| Compound | Space group | System | Theory | Electronic DOS in a window of about ±0.4 eV centered on the Fermi energy [states/eV per atom] |
|---|---|---|---|---|
| monoclinic ordered In0.4Ga0.6Sb | Cm, no. 8 | neutral gallium interstitial, calculated in a cell of 30 atoms | WC | 0.192 |
| monoclinic Si5C3Ge2 | Cm, no. 8 | - | SCAN | 0.104 |